Hg dopant in Al₁₂Ga₂₄N₃₆ by VASP (HSE06 on PBE+U geometries) -> log10 of the hole capture coefficient -11.3 cm³/s, DLTS peak temperature 599 K, radiative electron capture coefficient 0.328 10⁻¹³ cm³/s